Computed values

| compound | case | functional | remark | sublimation enthalpy at 298 K [kJ/mol] |
|---|---|---|---|---|
| solid Ti(C4H10Se)2Cl4 (C4H10Se has SMILES CC[Se]CC) | molecular crystal, space group P21/c, 4 formula units per primitive cell | rev-vdW-DF2 | this method missed its lab check on differences between like compounds; this functional's sublimation energies depend on the pseudopotentials | 132.8 |
| the sublimation Al2(C7H17N2O)2(Me)4(s) → Al2(C7H17N2O)2(Me)4(g) (C7H17N2O has SMILES CN(C)CC([O-])CN(C)C) | molecular crystal, space group P-1, 1 formula unit per primitive cell, hypothetical packing copied from the In analogue, an ordered model of a disordered crystal | PBE0-D4//rev-vdW-DF2 | the same calculation in rev-vdW-DF2 missed its lab check on differences between like compounds | 100.0 |